r2SCAN+D4 predicts that Cl4MgZn [C2/m, No. 12] (remark: doubtful) has a hole mass (harmonic mean over directions) of 1.344 m_e.

DFT (PBE) predicts that CdSe2Zn [P3m1, No. 156] has a hole mass (harmonic mean over directions) of 0.220 m_e.